Relaxed structures from a DFT study of the reaction O-Zr(NEtMe)3* + H2 → O-ZrH(NEtMe)2* + HNEtMe (co-reactant's ligand exchange; following O-H* + Zr(NEtMe)4 → O-Zr(NEtMe)3* + HNEtMe; the grafted Zr is bonded to one O and one OH of the surface) on α-cristobalite SiO2(101) with 4.9 single silanols per nm²

They can include metastable forms, forms that only their symmetry keeps from distorting, and reference structures, such as a clean host or a free molecule. Many lattices were held, and may come from another functional. Learned potentials proposed many of the starting structures, and made any amorphous part.

A slab (9 C, 41 H, 3 N, 64 O, 32 Si and 1 Zr atoms), relaxed in r2SCAN+rVV10 with the first 40 atoms held:
150
Lattice="12.8567 0 0 -2.0524 12.6918 0 0 0 27.5" pbc="T T F"
H 7.08 2.814 6
H 3.353 5.987 6
H -0.375 9.16 6
H 8.755 12.333 6
H 1.73 0.184 6.474
H 10.859 3.357 6.474
H 7.132 6.53 6.474
H 3.405 9.703 6.474
O 5.86 1.102 7.332
O 2.133 4.275 7.332
O 11.262 7.448 7.332
O 7.535 10.621 7.332
Si 6.589 2.542 7.355
Si 2.862 5.715 7.355
Si -0.866 8.888 7.355
Si 8.264 12.061 7.355
Si 2.254 0.294 7.843
O 9.266 0.518 7.774
Si 11.383 3.467 7.843
O 5.539 3.691 7.774
Si 7.656 6.64 7.843
O 1.812 6.864 7.774
Si 3.929 9.813 7.843
O 10.942 10.037 7.774
O 0 2.816 7.898
O 9.129 5.989 7.898
O 5.402 9.162 7.898
O 1.675 12.335 7.898
Si 5.232 0.017 8.345
O 2.383 1.84 8.29
Si 1.505 3.19 8.345
O 11.512 5.013 8.29
Si 10.634 6.363 8.345
O 7.785 8.186 8.29
Si 6.907 9.536 8.345
O 4.058 11.358 8.29
O 7.806 2.577 8.414
O 4.078 5.75 8.414
O 0.351 8.923 8.414
O 9.48 12.096 8.414
Si 9.108 1.719 8.856
O 10.407 2.678 8.866
Si 5.378 4.891 8.854
O 6.68 5.849 8.865
Si 1.651 8.064 8.854
O 2.954 9.021 8.865
Si 10.78 11.237 8.853
O -0.776 12.194 8.866
O 5.231 0.676 9.816
O 1.52 3.836 9.82
O 10.658 7.002 9.825
O 6.909 10.198 9.821
O 1.469 7.477 10.349
O 10.573 10.651 10.343
O 8.943 1.143 10.361
O 5.192 4.312 10.351
O 9.186 5.348 11.241
O 5.466 8.516 11.209
O 1.705 11.726 11.226
Si 4.542 0.45 11.256
O 0.057 2.187 11.252
Si 0.85 3.603 11.264
Si 9.98 6.762 11.262
Si 6.249 9.932 11.264
O 3.557 1.674 11.609
O -0.167 4.821 11.582
O 8.96 7.972 11.585
O 5.219 11.115 11.658
Si 9.406 1.367 11.9
Si 5.652 4.532 11.888
Si 1.93 7.722 11.884
Si 11.066 10.863 11.874
O -0.326 10.239 12.105
O 10.873 0.771 12.202
O 7.124 3.923 12.155
O 5.783 6.105 12.24
O 3.401 7.111 12.163
O 2.051 9.29 12.224
O -1.672 12.432 12.232
O 5.742 0.463 12.35
O 9.502 2.934 12.271
Si 12.436 1.131 12.395
O 2.002 3.638 12.391
Si 8.669 4.311 12.382
O 11.131 6.787 12.4
Si 4.954 7.482 12.357
O 7.415 9.954 12.385
Si 1.215 10.674 12.373
Si -0.391 5.934 12.739
Si 8.738 9.092 12.735
Si 4.997 12.299 12.734
O 8.335 0.579 12.834
Si 3.319 2.772 12.794
O 4.6 3.775 12.848
O 0.871 6.943 12.836
O 10.008 10.087 12.83
O 8.901 4.999 13.846
O 5.222 8.181 13.809
O 1.49 11.331 13.8
O -0.123 1.781 13.861
H 0.814 1.791 14.124
H 6.148 8.188 14.098
O 2.973 2.091 14.2
H 9.812 4.959 14.174
O -0.734 5.205 14.158
O 8.38 8.364 14.153
O 4.642 11.661 14.217
H 6.09 1.648 14.302
H -0.304 4.362 14.34
H 8.74 7.48 14.297
H 4.819 10.715 14.35
H 3.683 1.648 14.85
H -1.139 10.732 15.02
H 3.058 8.035 15.138
H 1.638 9.086 15.271
C 5.925 1.817 15.365
H 5.794 2.9 15.484
Zr 2.436 11.608 15.545
H 10.586 12.024 15.454
H 2.047 0.214 15.596
N 4.745 1.085 15.842
C 2.544 8.749 15.794
C -1.482 11.371 15.838
H 6.841 1.535 15.908
N 3.409 9.883 16.123
H 5.041 8.585 16.295
C -0.322 12.201 16.378
H 4.139 3.708 16.62
H 10.935 10.734 16.608
H 2.628 2.802 16.685
H 2.2 8.213 16.689
H 5.377 10.261 16.712
C 4.625 9.466 16.804
N 0.836 11.409 16.785
H 1.389 0.131 17.224
C 4.372 1.606 17.178
C 3.603 2.923 17.16
H 4.173 12.512 17.29
H 4.08 11.837 17.602
H 3.769 0.853 17.694
H -0.171 9.8 17.744
H 5.287 1.735 17.78
C 0.588 10.572 17.936
H 3.448 3.269 18.186
H 1.509 10.068 18.237
C 4.424 9.134 18.281
H 3.686 8.339 18.41
H 5.362 8.795 18.731
H 4.075 10.007 18.84
H 0.232 11.171 18.79

A slab (9 C, 41 H, 3 N, 64 O, 32 Si and 1 Zr atoms), relaxed in r2SCAN+rVV10 with the first 40 atoms held:
150
Lattice="12.8567 0 0 -2.0524 12.6918 0 0 0 27.5" pbc="T T F"
H 7.08 2.814 6
H 3.353 5.987 6
H -0.375 9.16 6
H 8.755 12.333 6
H 1.73 0.184 6.474
H 10.859 3.357 6.474
H 7.132 6.53 6.474
H 3.405 9.703 6.474
O 5.86 1.102 7.332
O 2.133 4.275 7.332
O 11.262 7.448 7.332
O 7.535 10.621 7.332
Si 6.589 2.542 7.355
Si 2.862 5.715 7.355
Si -0.866 8.888 7.355
Si 8.264 12.061 7.355
Si 2.254 0.294 7.843
O 9.266 0.518 7.774
Si 11.383 3.467 7.843
O 5.539 3.691 7.774
Si 7.656 6.64 7.843
O 1.812 6.864 7.774
Si 3.929 9.813 7.843
O 10.942 10.037 7.774
O 0 2.816 7.898
O 9.129 5.989 7.898
O 5.402 9.162 7.898
O 1.675 12.335 7.898
Si 5.232 0.017 8.345
O 2.383 1.84 8.29
Si 1.505 3.19 8.345
O 11.512 5.013 8.29
Si 10.634 6.363 8.345
O 7.785 8.186 8.29
Si 6.907 9.536 8.345
O 4.058 11.358 8.29
O 7.806 2.577 8.414
O 4.078 5.75 8.414
O 0.351 8.923 8.414
O 9.48 12.096 8.414
Si 5.379 4.891 8.846
Si 9.108 1.72 8.854
O 10.407 2.678 8.865
O 6.679 5.85 8.864
Si 1.652 8.063 8.851
O 2.952 9.022 8.866
Si 10.781 11.238 8.855
O -0.774 12.194 8.866
O 5.221 0.663 9.826
O 1.532 3.847 9.814
O 10.663 7.006 9.824
O 6.896 10.195 9.823
O 5.201 4.277 10.327
O 1.473 7.45 10.336
O 8.94 1.148 10.36
O 10.584 10.667 10.354
O 0.076 2.173 11.213
Si 0.855 3.597 11.249
O 9.171 5.378 11.244
Si 4.562 0.461 11.287
Si 9.986 6.779 11.264
O 5.445 8.562 11.261
Si 6.247 9.967 11.281
O 1.733 11.733 11.296
O 3.561 1.68 11.633
O -0.182 4.798 11.568
O 8.987 8.003 11.591
O 5.237 11.171 11.664
Si 9.419 1.389 11.891
Si 5.672 4.538 11.852
Si 1.946 7.684 11.867
Si 11.083 10.877 11.883
O 7.133 3.911 12.146
O 5.825 6.116 12.142
O 3.414 7.069 12.148
O -0.311 10.246 12.112
O 10.884 0.78 12.176
O 9.535 2.961 12.241
O 2.059 9.254 12.196
O -1.654 12.445 12.254
O 5.766 0.508 12.375
Si 12.444 1.142 12.371
O 1.995 3.633 12.387
Si 8.674 4.32 12.371
O 11.139 6.776 12.402
Si 4.964 7.465 12.359
O 7.433 9.983 12.381
Si 1.238 10.639 12.396
Si -0.387 5.91 12.728
Si 8.751 9.121 12.741
Si 3.336 2.805 12.792
O 4.6 3.829 12.825
O 0.882 6.91 12.819
O 10.024 10.112 12.847
Si 5.022 12.338 12.759
O 8.353 0.635 12.852
O -0.141 1.847 13.821
O 8.893 4.983 13.85
O 5.214 8.038 13.856
O 1.528 11.201 13.863
H 0.782 1.826 14.124
H 6.133 8.232 14.091
O 3.076 2.169 14.239
H 9.808 4.964 14.168
O -0.706 5.174 14.15
O 8.391 8.391 14.155
O 4.749 11.633 14.218
H -0.356 4.28 14.26
H 8.745 7.506 14.299
H 6.526 2.358 14.71
H 3.832 2.289 14.969
H 4.69 12.239 14.999
H 6.009 3.987 15.118
H -1.033 11.389 15.111
H 1.709 7.898 15.172
H 3.328 7.187 15.306
C 6.168 2.989 15.527
Zr 2.584 11 15.55
H 0.305 0.165 15.799
C 2.594 7.827 15.812
H 2.765 0.307 15.852
N 4.911 2.444 16.046
H 3.074 4.445 15.982
C -1.155 11.968 16.031
N 3.131 9.144 16.055
H 3.674 12.492 16.221
H 5.096 1.479 16.34
H 6.944 3.044 16.303
H 5.161 8.673 16.286
H 4.608 5.217 16.41
C 0.211 12.354 16.59
H 2.284 7.326 16.741
H -1.728 11.367 16.74
C 3.821 4.551 16.774
C 4.366 9.223 16.811
H 4.703 10.283 16.812
N 1.072 11.21 16.881
C 4.367 3.195 17.187
H 2.142 0.276 17.499
H 3.563 2.587 17.613
H 3.347 5.039 17.628
H -0.392 9.978 17.799
H 5.133 3.317 17.968
C 0.606 10.399 17.984
H 1.29 9.565 18.145
H 3.957 7.71 18.315
C 4.267 8.756 18.26
H 5.238 8.842 18.754
H 3.544 9.357 18.817
H 0.547 10.985 18.915

A slab (9 C, 41 H, 3 N, 64 O, 32 Si and 1 Zr atoms), relaxed in r2SCAN+rVV10 with the first 40 atoms held:
150
Lattice="12.8567 0 0 -2.0524 12.6918 0 0 0 27.5" pbc="T T F"
H 7.08 2.814 6
H 3.353 5.987 6
H -0.375 9.16 6
H 8.755 12.333 6
H 1.73 0.184 6.474
H 10.859 3.357 6.474
H 7.132 6.53 6.474
H 3.405 9.703 6.474
O 5.86 1.102 7.332
O 2.133 4.275 7.332
O 11.262 7.448 7.332
O 7.535 10.621 7.332
Si 6.589 2.542 7.355
Si 2.862 5.715 7.355
Si -0.866 8.888 7.355
Si 8.264 12.061 7.355
Si 2.254 0.295 7.843
O 9.267 0.518 7.773
Si 11.383 3.467 7.843
O 5.539 3.691 7.773
Si 7.656 6.64 7.843
O 1.812 6.864 7.773
Si 3.929 9.813 7.843
O 10.941 10.037 7.773
O 0 2.816 7.898
O 9.129 5.989 7.898
O 5.402 9.162 7.898
O 1.675 12.335 7.898
Si 5.232 0.017 8.345
O 2.383 1.84 8.29
Si 1.505 3.19 8.345
O 11.512 5.013 8.29
Si 10.634 6.363 8.345
O 7.785 8.186 8.29
Si 6.907 9.536 8.345
O 4.058 11.358 8.29
O 7.806 2.577 8.414
O 4.078 5.75 8.414
O 0.351 8.923 8.414
O 9.481 12.096 8.414
Si 9.108 1.72 8.852
O 10.408 2.678 8.866
Si 5.379 4.892 8.851
O 6.68 5.85 8.864
Si 1.651 8.063 8.852
O 2.953 9.021 8.865
Si 10.781 11.238 8.853
O -0.775 12.195 8.865
O 5.221 0.683 9.814
O 1.524 3.829 9.824
O 10.66 7.004 9.824
O 6.905 10.182 9.827
O 5.198 4.306 10.345
O 1.469 7.452 10.336
O 10.58 10.663 10.349
O 8.937 1.145 10.356
O 9.191 5.341 11.229
O 5.453 8.523 11.249
O 1.709 11.715 11.216
Si 4.536 0.442 11.256
O 0.073 2.165 11.252
Si 0.856 3.587 11.268
Si 9.982 6.756 11.259
Si 6.25 9.93 11.277
O 3.547 1.657 11.636
O -0.171 4.796 11.588
O 8.958 7.96 11.588
O 5.236 11.131 11.659
Si 9.413 1.368 11.89
Si 5.664 4.533 11.879
Si 1.934 7.697 11.87
Si 11.077 10.857 11.881
O 7.133 3.915 12.148
O -0.315 10.233 12.105
O 10.876 0.756 12.177
O 5.799 6.103 12.229
O 3.401 7.081 12.154
O 2.06 9.269 12.183
O 5.74 0.464 12.345
O 9.518 2.933 12.267
O -1.666 12.423 12.268
Si 12.434 1.121 12.396
O 2.001 3.622 12.404
Si 8.678 4.308 12.375
O 11.133 6.775 12.397
Si 4.948 7.467 12.379
O 7.421 9.948 12.393
Si 1.233 10.652 12.363
Si -0.391 5.919 12.738
Si 8.743 9.081 12.739
Si 5.002 12.316 12.727
O 8.346 0.587 12.832
Si 3.33 2.778 12.804
O 4.607 3.781 12.836
O 0.873 6.926 12.824
O 10.014 10.073 12.824
O 8.91 5.001 13.836
O 1.542 11.29 13.788
O -0.173 1.795 13.86
O 5.19 8.119 13.854
H 0.744 1.786 14.178
H 6.075 1.811 14.211
O 3.009 2.129 14.237
H 9.821 4.964 14.165
O -0.73 5.197 14.161
H 6.112 8.128 14.152
O 8.4 8.354 14.159
O 4.609 11.719 14.212
H -0.33 4.334 14.323
H 8.746 7.462 14.29
H 5.101 10.973 14.576
H 2.709 8.733 14.751
H 3.722 1.751 14.879
H 7.467 11.587 15.023
H 1.798 0.023 15.129
H -1.099 10.357 15.079
H 10.452 11.542 15.243
C 6.016 1.938 15.292
H 7.568 10.932 15.368
H 5.863 3.011 15.47
Zr 2.431 11.769 15.525
H 6.991 1.666 15.724
C -1.534 11.11 15.744
C 2.392 8.507 15.774
N 4.919 1.15 15.861
H 2.287 7.423 15.851
H 1.405 8.953 15.943
C -0.507 12.191 16.06
H 4.382 8.542 16.596
H 10.97 10.605 16.647
H 1.094 0.256 16.727
N 3.556 10.474 16.658
N 0.727 11.688 16.653
H 3.934 3.56 16.764
C 3.41 9.035 16.769
H 2.669 2.355 17.024
C 4.671 1.575 17.254
C 3.647 2.697 17.371
H 5.549 10.586 17.382
H 4.641 12.106 17.433
C 4.55 11.019 17.559
H 5.625 1.891 17.703
H 4.322 0.721 17.849
H 3.107 8.767 17.797
H -0.124 10.322 18.046
C 0.552 11.188 17.998
H 3.549 3.027 18.409
H 1.515 10.876 18.411
H 4.298 10.83 18.615
H 0.133 11.964 18.661

A slab (9 C, 41 H, 3 N, 64 O, 32 Si and 1 Zr atoms), relaxed in r2SCAN+rVV10 with the first 40 atoms held:
150
Lattice="12.8567 0 0 -2.0524 12.6918 0 0 0 27.5" pbc="T T F"
H 7.08 2.814 6
H 3.353 5.987 6
H -0.375 9.16 6
H 8.755 12.333 6
H 1.73 0.184 6.474
H 10.859 3.357 6.474
H 7.132 6.53 6.474
H 3.405 9.703 6.474
O 5.86 1.102 7.332
O 2.133 4.275 7.332
O 11.262 7.448 7.332
O 7.535 10.621 7.332
Si 6.589 2.542 7.355
Si 2.862 5.715 7.355
Si -0.866 8.888 7.355
Si 8.264 12.061 7.355
Si 2.254 0.295 7.843
O 9.267 0.518 7.773
Si 11.383 3.467 7.843
O 5.539 3.691 7.773
Si 7.656 6.64 7.843
O 1.812 6.864 7.773
Si 3.929 9.813 7.843
O 10.941 10.037 7.773
O 0 2.816 7.898
O 9.129 5.989 7.898
O 5.402 9.162 7.898
O 1.675 12.335 7.898
Si 5.232 0.017 8.345
O 2.383 1.84 8.29
Si 1.505 3.19 8.345
O 11.512 5.013 8.29
Si 10.634 6.363 8.345
O 7.785 8.186 8.29
Si 6.907 9.536 8.345
O 4.058 11.358 8.29
O 7.806 2.577 8.414
O 4.078 5.75 8.414
O 0.351 8.923 8.414
O 9.481 12.096 8.414
Si 9.107 1.72 8.852
O 10.408 2.677 8.866
Si 5.379 4.892 8.853
O 6.68 5.85 8.865
Si 1.652 8.064 8.851
O 2.953 9.022 8.865
Si 10.781 11.237 8.852
O -0.776 12.195 8.865
O 5.225 0.674 9.819
O 1.513 3.831 9.825
O 10.657 7.004 9.824
O 6.914 10.189 9.823
O 1.475 7.458 10.338
O 10.582 10.646 10.342
O 8.931 1.141 10.353
O 5.198 4.315 10.351
O 9.192 5.344 11.24
O 5.455 8.526 11.23
O 1.694 11.741 11.242
Si 4.535 0.461 11.263
O 0.062 2.186 11.27
Si 0.85 3.605 11.275
Si 9.976 6.763 11.26
Si 6.247 9.936 11.265
O 3.556 1.689 11.621
O -0.169 4.822 11.598
O 8.949 7.968 11.581
O 5.22 11.132 11.63
Si 9.406 1.36 11.887
Si 5.663 4.543 11.886
Si 1.938 7.717 11.869
Si 11.073 10.856 11.873
O -0.32 10.233 12.115
O 10.87 0.748 12.167
O 7.132 3.925 12.155
O 5.798 6.115 12.236
O 3.404 7.102 12.165
O 2.065 9.29 12.178
O -1.667 12.425 12.232
O 9.509 2.926 12.263
O 5.735 0.476 12.362
Si 12.427 1.116 12.392
O 2.001 3.645 12.404
Si 8.679 4.305 12.38
O 11.126 6.793 12.399
Si 4.954 7.481 12.373
O 7.409 9.958 12.391
Si 1.225 10.664 12.375
Si -0.392 5.95 12.742
Si 8.733 9.09 12.731
Si 4.993 12.306 12.712
O 8.337 0.576 12.826
Si 3.327 2.792 12.805
O 4.606 3.798 12.847
O 0.873 6.956 12.826
O 10.006 10.08 12.82
O 8.918 4.985 13.846
O 5.212 8.161 13.837
O 1.524 11.28 13.814
O -0.186 1.743 13.874
H 6.136 8.149 14.131
O 8.382 8.363 14.15
H 0.738 1.783 14.168
O 3.019 2.129 14.227
H 9.832 4.949 14.167
O -0.735 5.256 14.177
O 4.618 11.664 14.187
H 8.754 7.485 14.297
H -0.214 4.491 14.447
H 4.982 10.802 14.429
H 6.49 1.402 14.604
H 2.703 8.675 14.721
H 3.783 1.737 14.872
H -1.067 10.485 15.013
H 10.524 11.703 15.249
H 1.901 0.117 15.282
H 5.931 2.916 15.273
C 6.066 1.852 15.499
Zr 2.427 11.763 15.54
C -1.491 11.195 15.729
H 1.318 3.401 15.841
H 2.405 7.324 15.813
C 2.443 8.414 15.751
N 4.799 1.209 15.867
H 1.441 8.802 15.966
H 0.704 3.527 16.248
C -0.434 12.206 16.157
H 6.814 1.772 16.302
H 3.695 3.679 16.316
H 4.455 8.533 16.509
N 3.546 10.424 16.601
H 10.973 10.631 16.579
C 3.47 8.983 16.714
N 0.776 11.608 16.714
H 1.185 0.224 16.884
C 4.304 1.765 17.146
C 4.222 3.289 17.191
H 5.207 3.757 17.233
H 3.311 1.344 17.325
H 5.536 10.712 17.296
H 4.493 12.136 17.383
C 4.503 11.04 17.495
H 3.212 8.703 17.751
H -0.124 10.118 17.935
H 4.944 1.423 17.979
C 0.568 10.971 17.995
H 3.672 3.598 18.085
H 1.519 10.599 18.384
H 4.283 10.821 18.552
H 0.149 11.677 18.729

A slab (9 C, 41 H, 3 N, 64 O, 32 Si and 1 Zr atoms), relaxed in r2SCAN+rVV10 with the first 40 atoms held:
150
Lattice="12.8567 0 0 -2.0524 12.6918 0 0 0 27.5" pbc="T T F"
H 7.08 2.814 6
H 3.353 5.987 6
H -0.375 9.16 6
H 8.755 12.333 6
H 1.73 0.184 6.474
H 10.859 3.357 6.474
H 7.132 6.53 6.474
H 3.405 9.703 6.474
O 5.86 1.102 7.332
O 2.133 4.275 7.332
O 11.262 7.448 7.332
O 7.535 10.621 7.332
Si 6.589 2.542 7.355
Si 2.862 5.715 7.355
Si -0.866 8.888 7.355
Si 8.264 12.061 7.355
Si 2.254 0.295 7.843
O 9.267 0.518 7.773
Si 11.383 3.467 7.843
O 5.539 3.691 7.773
Si 7.656 6.64 7.843
O 1.812 6.864 7.773
Si 3.929 9.813 7.843
O 10.941 10.037 7.773
O 0 2.816 7.898
O 9.129 5.989 7.898
O 5.402 9.162 7.898
O 1.675 12.335 7.898
Si 5.232 0.017 8.345
O 2.383 1.84 8.29
Si 1.505 3.19 8.345
O 11.512 5.013 8.29
Si 10.634 6.363 8.345
O 7.785 8.186 8.29
Si 6.907 9.536 8.345
O 4.058 11.358 8.29
O 7.806 2.577 8.414
O 4.078 5.75 8.414
O 0.351 8.923 8.414
O 9.481 12.096 8.414
Si 1.652 8.063 8.848
Si 9.111 1.721 8.852
O 10.406 2.683 8.864
Si 5.377 4.89 8.858
O 6.679 5.849 8.863
O 2.952 9.023 8.864
Si 10.78 11.237 8.851
O -0.775 12.192 8.865
O 5.229 0.674 9.817
O 1.513 3.852 9.81
O 10.649 7.011 9.822
O 6.904 10.19 9.825
O 1.472 7.452 10.332
O 10.572 10.643 10.339
O 8.973 1.14 10.359
O 5.194 4.318 10.357
O 9.142 5.388 11.236
O 5.441 8.544 11.249
Si 4.514 0.502 11.255
O 0.065 2.22 11.262
Si 0.858 3.638 11.265
Si 9.957 6.788 11.254
Si 6.236 9.952 11.268
O 1.676 11.775 11.254
O 3.546 1.736 11.581
O -0.176 4.853 11.568
O 8.949 8.011 11.574
O 5.218 11.159 11.634
Si 9.431 1.4 11.895
Si 5.628 4.538 11.905
Si 1.921 7.725 11.863
Si 11.059 10.877 11.867
O 2.051 9.305 12.143
O -0.337 10.245 12.114
O 10.891 0.819 12.25
O 9.501 2.972 12.237
O 7.108 3.937 12.179
O 5.769 6.118 12.242
O 3.384 7.12 12.182
O -1.672 12.446 12.199
O 5.721 0.503 12.356
Si 12.469 1.159 12.409
O 2.01 3.704 12.382
Si 8.653 4.337 12.376
O 11.101 6.801 12.399
Si 4.936 7.489 12.383
O 7.398 9.985 12.395
Si 1.208 10.671 12.352
Si -0.408 5.961 12.726
Si 8.727 9.122 12.732
Si 4.996 12.353 12.693
O 8.336 0.622 12.816
Si 3.286 2.776 12.839
O 0.845 6.984 12.822
O 9.994 10.117 12.831
O 4.586 3.787 12.87
O 8.911 5.007 13.846
O 1.513 11.248 13.815
O -0.031 1.77 13.872
O 5.195 8.167 13.851
H 0.93 1.835 14.071
H 9.834 4.98 14.142
H 6.122 8.165 14.135
O 8.372 8.387 14.148
O 2.976 2.051 14.2
O -0.746 5.247 14.152
O 4.63 11.731 14.188
H 6.267 1.8 14.268
H 8.752 7.512 14.295
H -0.217 4.479 14.402
H 4.947 10.841 14.399
H 2.558 8.592 14.664
H -1.034 10.686 15.041
H 4.159 1.752 15.234
H 1.975 0.309 15.294
C 6.206 1.959 15.343
H 10.583 11.925 15.301
H 6.242 3.039 15.503
H 1.621 3.655 15.533
Zr 2.444 11.827 15.454
C 2.267 8.413 15.702
H 7.072 1.498 15.827
H 2.155 7.335 15.834
C -1.434 11.401 15.766
N 4.949 1.378 15.857
H 1.292 8.882 15.872
H 1.223 4.105 15.982
C -0.356 12.4 16.169
H 4.279 8.465 16.461
N 3.477 10.402 16.461
H 3.828 3.72 16.621
C 3.318 8.972 16.641
H 11.037 10.842 16.622
N 0.856 11.781 16.71
H 1.292 0.426 16.904
H 5.5 10.608 17.083
H 4.545 12.089 17.143
C 4.657 1.825 17.244
H 5.458 3.864 17.302
C 4.493 10.998 17.301
C 4.508 3.334 17.385
H 3.731 1.331 17.543
H 3.045 8.762 17.69
H 5.452 1.453 17.905
H -0.048 10.341 17.981
C 0.67 11.173 18.007
H 4.086 3.568 18.366
H 1.619 10.78 18.378
H 4.296 10.839 18.373
H 0.29 11.905 18.739

A slab (9 C, 41 H, 3 N, 64 O, 32 Si and 1 Zr atoms), relaxed in r2SCAN+rVV10 with the first 40 atoms held:
150
Lattice="12.8567 0 0 -2.0524 12.6918 0 0 0 27.5" pbc="T T F"
H 7.08 2.814 6
H 3.353 5.987 6
H -0.375 9.16 6
H 8.755 12.333 6
H 1.73 0.184 6.474
H 10.859 3.357 6.474
H 7.132 6.53 6.474
H 3.405 9.703 6.474
O 5.86 1.102 7.332
O 2.133 4.275 7.332
O 11.262 7.448 7.332
O 7.535 10.621 7.332
Si 6.589 2.542 7.355
Si 2.862 5.715 7.355
Si -0.866 8.888 7.355
Si 8.264 12.061 7.355
Si 2.254 0.294 7.843
O 9.266 0.518 7.774
Si 11.383 3.467 7.843
O 5.539 3.691 7.774
Si 7.656 6.64 7.843
O 1.812 6.864 7.774
Si 3.929 9.813 7.843
O 10.942 10.037 7.774
O 0 2.816 7.898
O 9.129 5.989 7.898
O 5.402 9.162 7.898
O 1.675 12.335 7.898
Si 5.232 0.017 8.345
O 2.383 1.84 8.29
Si 1.505 3.19 8.345
O 11.512 5.013 8.29
Si 10.634 6.363 8.345
O 7.785 8.186 8.29
Si 6.907 9.536 8.345
O 4.058 11.358 8.29
O 7.806 2.577 8.414
O 4.078 5.75 8.414
O 0.351 8.923 8.414
O 9.48 12.096 8.414
Si 9.108 1.719 8.852
O 10.407 2.677 8.866
Si 5.378 4.892 8.853
O 6.68 5.85 8.866
Si 1.652 8.064 8.851
O 2.954 9.022 8.867
Si 10.781 11.239 8.851
O -0.775 12.195 8.866
O 5.227 0.683 9.814
O 1.528 3.836 9.821
O 10.646 7 9.829
O 6.909 10.187 9.825
O 8.94 1.126 10.349
O 5.194 4.31 10.349
O 1.472 7.456 10.338
O 10.584 10.659 10.345
O 0.065 2.184 11.246
O 5.466 8.521 11.244
O 1.719 11.723 11.226
Si 4.546 0.45 11.258
Si 0.857 3.6 11.264
O 9.178 5.362 11.267
Si 9.978 6.77 11.276
Si 6.251 9.934 11.272
O 3.554 1.664 11.63
O -0.161 4.815 11.585
O 8.973 7.987 11.617
O 5.226 11.128 11.65
Si 9.419 1.36 11.881
Si 5.665 4.53 11.883
Si 1.942 7.706 11.869
Si 11.09 10.872 11.871
O 7.13 3.905 12.148
O -0.307 10.238 12.1
O 10.883 0.752 12.175
O 9.522 2.929 12.233
O 5.799 6.1 12.239
O 3.409 7.09 12.154
O 2.07 9.278 12.181
O -1.644 12.441 12.236
O 5.751 0.476 12.347
Si 12.44 1.127 12.385
O 2.003 3.628 12.4
Si 8.675 4.295 12.387
O 11.141 6.785 12.403
Si 4.958 7.468 12.377
O 7.418 9.969 12.392
Si 1.24 10.658 12.367
Si -0.381 5.933 12.738
Si 5.007 12.313 12.722
O 8.352 0.582 12.826
Si 3.329 2.779 12.801
O 4.606 3.78 12.843
O 0.88 6.941 12.827
Si 8.749 9.124 12.751
O 10.026 10.11 12.829
O 5.202 8.136 13.847
O 1.54 11.285 13.798
O -0.156 1.786 13.854
O 8.899 4.924 13.872
H 0.77 1.791 14.149
O 2.996 2.123 14.228
H 9.814 4.918 14.187
O -0.708 5.207 14.163
H 6.119 8.112 14.159
O 8.386 8.454 14.192
O 4.627 11.698 14.206
H 6.114 1.713 14.294
H -0.299 4.348 14.324
H 8.959 7.755 14.522
H 5.004 10.85 14.476
H 2.654 8.661 14.73
H 3.699 1.729 14.873
H -1.116 10.501 15.034
H 1.91 0.1 15.304
H 10.505 11.742 15.303
C 5.996 1.877 15.365
H 5.856 2.958 15.493
H 11.131 7.308 15.462
Zr 2.44 11.724 15.541
H 10.96 8.027 15.573
H 2.291 7.344 15.842
C 2.388 8.429 15.766
C -1.513 11.213 15.764
N 4.852 1.127 15.896
H 6.939 1.604 15.864
H 1.41 8.873 15.982
C -0.423 12.194 16.181
H 4.414 8.462 16.493
N 3.592 10.393 16.593
H 10.955 10.651 16.617
H 4.187 3.693 16.726
C 3.453 8.956 16.712
N 0.779 11.561 16.712
H 1.228 0.217 16.921
H 2.724 2.713 16.861
H 5.623 10.546 17.199
C 4.544 1.607 17.26
C 3.714 2.886 17.291
H 4.682 12.04 17.328
C 4.626 10.949 17.443
H 4 0.825 17.798
H 5.489 1.767 17.804
H 3.2 8.688 17.753
H -0.132 10.085 17.944
C 0.58 10.922 17.992
H 3.586 3.228 18.322
H 1.529 10.529 18.364
H 4.441 10.74 18.509
H 0.189 11.634 18.738
